Si2H6 adsorbed on bare Ir(111), coverage 0.98 per nm², reacted: split into Si2H2 (on Ir) and 4 × H (on Ir), 4 Si-H bonds opened; RPBE; shortest bond from adsorbate Si to surface Ir: 2.29 Å